DFT results

With rVV10, we obtain for tetragonal TlS (space group I4/mcm) a cell parameter a of 7.878 Å and a c-axis length of 6.994 Å. In the lab, TlS (I4/mcm) shows a = 7.79, c = 6.79 Å (tetragonal).